DFT results

crystal  space group  functional  computed band gap [eV]
Ba3Lu2O5Cl2  I4/mmm  DFT-HSE06  5.13
CsInBr3  P21/c, monoclinic  DFT-HSE06  3.86